First-principles data

According to PBEsol on HSE06 geometries, Ti on Hf's site in HfO2 (space group Pca21) (charge -2, spin 1, about C1 symmetry, nucleus: Ti with 7 O at 2.15 to 2.40 Å, part of the defect and with the most spin) (remark: the electron may be partly the host's own) has a net spin on the atom (in its Voronoi cell) of 1.449 electrons.